Crystal & Case & Method & Remark & Result \\
\hline
Mo(110) (clean surface) & W atom (in Cl3W; bonded to 3 Cl, and to 3 Mo of the surface) of the adsorbed product of the step WCl4* → WCl3* + Cl* (earlier: WCl5 dissociates at its bond to Cl), coverage = 0.89/nm2 & r2SCAN+rVV10 & the product may have lower forms & distance from W to its nearest bonded Cl neighbour 2.44 Å; maximum bond distance r$_{max}$(W–Cl) 2.68 Å; shortest W–Mo bond length to the surface 2.44 Å; longest adsorbate–surface W–Mo bond 2.64 Å; height above the topmost non-hydrogen atom of the adsorbate-free surface 1.9 Å \\
bare Ru(0001) & W atom (in Cl4W; bonded to 4 Cl, and to 3 Ru of the surface) of the adsorbed product of the step WCl5 → WCl4* + Cl*, coverage 0.99 per nm² & r2SCAN+rVV10 & the product may have lower forms & distance from W to its nearest bonded Cl neighbour 2.29 Å; maximum bond distance r$_{max}$(W–Cl) 2.46 Å; shortest W–Ru bond length to the surface 2.31 Å; longest adsorbate–surface W–Ru bond 3.01 Å; height above the topmost non-hydrogen atom of the adsorbate-free surface 2.1 Å \\
Ir(111) slab with a p(2×2) array of O adatoms in threefold fcc positions (¼ monolayer) & W atom (in Cl5W; bonded to 5 Cl, and to O of the surface) of reacted WCl6 (split into Cl5W (on Ir and O) and Cl (on Ir)), coverage = 0.98/nm2 & r2SCAN+rVV10 & other products may be lower & distance from W to its nearest bonded Cl neighbour 2.25 Å; maximum bond distance r$_{max}$(W–Cl) 2.51 Å; W(adsorbate)-O(surface) bond distance 1.76 Å; height above the topmost non-hydrogen atom of the adsorbate-free surface 2.3 Å \\